Computed values

Compound	Space group	System	Functional	Remark	Result
YAl3N4	Cm	B on Al's site, an ordered alloy, on the 2a site with 4 N neighbours at a mean 1.92 Å, with the pure elements as reservoirs	rev-vdW-DF2 with HSE06 band edges	not checked against measurements	defect formation enthalpy with the Fermi energy at midgap 1.82 eV; most stable charge state with the Fermi level at midgap 0.00 e
self-trapped holes (a peroxide at charge +2) in amorphous In-Ga oxide (In:Ga = 3:1)	-	on atoms within a few Å of an O site at the top of the valence band, originally bonded to In at 2.05 Å, In at 2.14 Å, In at 2.19 Å	r2SCAN	a learned potential made the glass; not checked against measurements, and a related check on crystals missed; a single hole may be bound too weakly; one site in one model; a lower form of another sort isn't counted; the holes would rather be in the valence band	effective two-electron correlation energy (U_eff) -1.53 eV
rutile TiO₂	-	Cu_Ti, charge +2, spin 5/2, about C1 symmetry, nucleus: O with 1 Cu at 1.97 Å and 2 Ti at 2.13 to 2.16 Å, 1.97 Å from the atom with the most spin, mean of 3 alike	HSE06	a lower, rearranged state exists	net p-electron spin within the atom's projector augmented-wave sphere 0.830 electrons
Hf₄Al₃	P6/mmm, no. 191	r2SCAN-relaxed structure	HSE06	-	(ρ₀λ)_a, constant mean free path 43.8 ×10⁻¹⁶ Ω m²; resistivity–mean free path product for transport along c, constant-λ approximation 12.2 ×10⁻¹⁶ Ω m²; ρ0λ from the directionally averaged conductivity in the constant-mean-free-path approximation 23.6 ×10⁻¹⁶ Ω m²
5-layer stack of WS2 in AbA BcB CbC BaB AbA stacking	-	stacking sequence read from the bottom up, capital letters denote anions	rev-vdW-DF2	not checked against measurements	VBM relative to the vacuum level above -5.403 eV; EC − E_vac,top -4.343 eV
Pt_Ni defect 4.0 Å beneath the Ni/Si-terminated (111) surface of NiSi	-	crystal axes b, a, c in order of increasing length	r2SCAN+rVV10 on rescaled rev-vdW-DF2 geometries	the same calculation in rev-vdW-DF2 missed its lab check on pure metals	formation energy of substitutional Pt on the Ni site, referenced to solid Pt and ferromagnetic solid Ni -0.26 eV
the reaction SiHI2* → SiI2* + H* on Si-terminated IrSi(011) (axes b < a < c)	-	-	harmonic transition-state theory on optB88-vdW//rev-vdW-DF2	the same calculation in rev-vdW-DF2 missed its lab check on barriers	log10(kf/s⁻¹) at 200 °C 8.6; log10(kf/s⁻¹) at 300 °C 9.4; log10(kf/s⁻¹) at 400 °C 10.0; log10 of the site-normalized backward rate constant in s⁻¹ at unit coverages, 300 °C 6.7
Ca-doped, O-deficient tetragonal Hf₀.₅Zr₀.₅O₂ (P42/nmc) with Ca on 6.25% of cation sites and compensating vacancies on 3.12% of O sites	-	-2% biaxial strain relative to the polar phase's (001) plane, lowest-energy orientation for this phase, one Hf₁₅Zr₁₅Ca₂O₆₂ SQS cell	LDA	not checked against measurements; the tetragonal cell is distorted, and is tetragonal only on average	shortest edge length of the pseudo-cubic unit cell 4.902 angstrom; intermediate pseudocubic lattice parameter 5.097 angstrom; longest pseudocubic axis 5.133 angstrom
hydrogenated amorphous silicon carbonitride (a-SiCN:H, 39 at.% H, Si₃₆N₂₂C₂₈H₅₄ cell)	-	reaction Si-C + CH3OH → Si-OCH3 + H-C of one molecule with one Si-C bond, one bond chosen as representative, 1.87 Å long, coordination 1 N + 3 C at the attacked Si and 2 H + 2 Si at the leaving C, angles to the bond at that C 105°, 113°, 117°	PBE0-D3(BJ) on r2SCAN+rVV10 geometries	barely checked against measurements; the glass is a bond-switching model; probably about 0.2 eV too low, to judge by coupled cluster on molecules	transition-state energy relative to the gas-phase molecule and pristine glass 2.39 eV; Ea (from the molecule's lowest state next to the bond) 2.89 eV
a 2-atom Au cluster on 4H-SiC(0001), with one H on each top Si atom	-	lowest form found, including any reaction with the surface	HSE06+D3(BJ)//r2SCAN+rVV10	the same calculation in r2SCAN+rVV10 missed its lab check; it reacts with the surface, and a lower structure may well be missing	cluster binding energy per atom vs. separated adatoms on the surface (positive = bound) 1.10 eV; mean adsorption energy per atom relative to free atoms (positive = exothermic) 2.10 eV
clean W(110)	-	reaction HfCp(NMe2)3 → Hf(C5H5)(NMe2)2* + NMe2* (HfCp(NMe2)3 = (cyclopentadienyl)tris(dimethylamido)hafnium) at a full inhibitor layer of (dimethylamino)trimethylsilane (bound by SiMe3(NMe2) → SiC5H14N* + ½ H2; 2.0 per nm²), A = 1.48 nm², P = 10 Pa	transition-state theory on r2SCAN+rVV10	not checked against measurements; from a constrained structure, not a true saddle; the final products' energy is unknown; the inhibitors move aside, over an unknown barrier; with estimated vibrations	lg(r_net / s⁻¹) per site, competing pathways excluded, T = 150 °C -33.4; lg(r_net / s⁻¹) per site, competing pathways excluded, T = 250 °C -28.4; lg(r_net / s⁻¹) per site, competing pathways excluded, T = 350 °C -25.0
Si• with Ge, O and Si back bonds near the interface of HfO₂/SiO₂ on Si₀.₇₅Ge₀.₂₅(001) coherently strained to Si	-	0.6 Å into the Si0.75Ge0.25 from interface 1, the upper (001) face of Si0.75Ge0.25 against SiO2, total charge +1, reaction: Si-H → bare Si + H in a nearby bond	r2SCAN + harmonic transition-state theory	one path at one site in one model; only H's modes are counted; no tunnelling; the same calculation in HSE06 missed its lab check	deuterium kinetic isotope effect (kH/kD) for the backward reaction at 125 °C 1.8; deuterium kinetic isotope effect (kH/kD) for the backward reaction at 400 °C 1.6
interstitial H in amorphous In-Ga-Zn oxide (In:Ga:Zn = 2:1:3)	-	162-atom sample no. 2	r2SCAN + transition-state theory	a learned potential made the glass; not checked against measurements	H/D isotope effect on diffusivity (DH/DD) at 100 °C 1.4; H/D isotope effect on diffusivity (DH/DD) at 200 °C 1.4; H/D isotope effect on diffusivity (DH/DD) at 300 °C 1.4; H/D isotope effect on diffusivity (DH/DD) at 400 °C 1.4
reaction SiF(OSiH₃)₃ + H₂O₂ → HF + Si(OOH)(OSiH₃)₃ in aqueous solution	-	in pure water, 1 M undissociated molecules, continuum solvation only	DLPNO-CCSD(T)/CBS//B3LYP-D4 plus ωB97M-V/SMD solvation	checked against only a few measurements; the continuum hydrates HF too weakly	ΔG_rxn at 25 °C 57.0 kJ mol⁻¹
clean (2 × 1) Si(001) surface	-	band of the symmetric B-H stretch of BH2 bonded to two Ge (one mode per cell) at the reacting site after the step BH3(g) → BH2* + H* (at the two atoms of one dimer (bare Ge and bare Ge)), slab model with a cell area of 2.4 nm²	PBEsol	the product may have lower forms	ν̃_harm 2450 cm⁻¹
2H-WSe₂ (space group P63/mmc) with V replacing 3.12% of the W atoms (5.0×10²⁰ cm⁻³)	-	layered bulk, neutral dopants in a periodic supercell, undoped r2SCAN+rVV10 lattice parameters, without SOC	LAK on r2SCAN+rVV10 geometries	the same calculation in HSE06 missed its lab check	calculated bandgap shift of the undoped host with the same number of holes and a uniform compensating background 0.001 eV
GaN	P6₃mc, no. 186	wurtzite phase, tensile loading in the [0001] direction under 4 GPa constant confining pressure, remaining stresses relaxed, stress and strain measured from the hydrostatically compressed state	r2SCAN	-	Ga-N bond length (most elongated bond of this type) under a tensile strain of 12.5% 2.149 angstrom; Ga-N bond length (most elongated bond of this type) under a tensile strain of 15% 2.237 angstrom; Ga-N bond length (most elongated bond of this type) under a tensile strain of 16.2% 2.293 angstrom; Ga-N bond length (most elongated bond of this type) under a tensile strain of 17.5% 2.351 angstrom
monoclinic HfO2	P21/c	interstitial Ru, charge +2, spin 1, about Ci symmetry, nucleus: O with 1 Ru at 2.00 Å and 3 Hf at 2.18 to 2.21 Å, 2.0 Å from the atom with the most spin, mean of 2 alike	HSE06	the ground state is unsure	oxygen-17 hyperfine interaction tensor eigenvalue closest to zero 1.10 MHz; ¹⁷O A-tensor eigenvalue of intermediate magnitude 2.02 MHz; largest-magnitude principal value of the ¹⁷O hyperfine tensor -12.6 MHz; core correction A1c to the ¹⁷O Fermi-contact hyperfine coupling 3.24 MHz
hydroxylated MgO(111) (13.1 bridging OH/nm²)	-	surface O atom (bonded to 2 H and 3 Mg; donating an H bond to Cl, donating 2 H bonds to O; 0.2 Å above the adsorbate-free surface's top heavy atom) beside reacted HCl (split into Cl (with no bond to the surface) and H (on O)), surface concentration Γ = 1.09 nm⁻²	r2SCAN ΔSCF on r2SCAN+rVV10 geometries	its lab check passed, but had no case like this; other products may be lower	binding energy Eb of the oxygen 1s level with respect to the vacuum level of the surface without adsorbates (calibrated to one measured line) 536.07 eV; ΔBE(O 1s) vs. the substrate peak 3.84 eV; O 1s BE shift from the substrate line (initial-state part only) 3.06 eV; O 1s final-state shift vs. the substrate line 0.78 eV
Al-doped rutile TiO₂ with 2 Al replacing Ti and 1 O vacancy per 16 formula units	-	lowest arrangement found, (100) film at -2% biaxial strain, space group Cm, the ideal rutile cell's axes	PBEsol	not checked against measurements; the rutile cell can't hold a distortion that may lower it; the cell is polar, so this may be a frozen ferroelectric's response; undoped rutile TiO2 comes out much too soft; includes local shifts around the defects	ionic polarisation (point-charge model, formal valences) 8.1 μC/cm²
0.5 ML O(3-fold hollow)/Mo(110)-(2×1)	-	C atom (bonded to O and Co, and to 3 Mo of the surface; one of 2 alike) of intact adsorbed CoCp(CO)2, surface concentration Γ = 0.89 nm⁻²	r2SCAN ΔSCF on r2SCAN+rVV10 geometries	its lab check passed, but had no case like this	C 1s binding energy (referenced to the Fermi level, calibrated to one measured line) 284.82 eV
amorphous 2:3:1 indium-gallium-zinc oxide	-	In atom (neighbours O at 2.08, 2.16, 2.21, 2.21, 2.22 and 2.22 Å; nearest metal In at 3.28 Å; 2.65 Å from the defect) at interstitial H (charge +1; as a hydroxyl; nearest metals Ga at 2.4 Å, In at 2.6 Å, In at 2.9 Å, Zn at 3.0 Å and Ga at 3.1 Å)	HSE06 on r2SCAN geometries	such values missed their lab check, which had only other elements; a learned potential made the glass; includes a lasting rearrangement of the glass	¹¹⁵In quadrupolar coupling constant C_Q -114 MHz; quadrupole asymmetry parameter η 0.57
amorphous fluorinated silicon oxide (SiOF) with 7 at.% fluorine (simulation cell Si₃₆F₈O₆₈)	-	reaction Si-O + H2 → Si-H + H-O of one molecule with one Si-O bond, for one 1.62 Å bond between the attacked Si (bound to 1 F, 3 O) and the leaving O (bound to 2 Si, bond angle 122°), selected for a low-energy transition state	r2SCAN+rVV10	barely checked against measurements; the glass is a bond-switching model; probably about 0.2 eV too low, to judge by coupled cluster on molecules	transition-state energy relative to the gas-phase molecule and pristine glass 2.26 eV; Ea (from the molecule's lowest state next to the bond) 2.32 eV
polar orthorhombic (Pca21) Hf0.5Zr0.5O2 with Se on 3.12% of the anion sites	-	relaxed lattice parameters and positions (zero stress), one Hf₁₆Zr₁₆O₆₂Se₂ SQS, no configurational averaging	r2SCAN+rVV10	-	average volume per cation 34.21 Å3; mean polar displacement of the anions from their fluorite sites 0.344 angstrom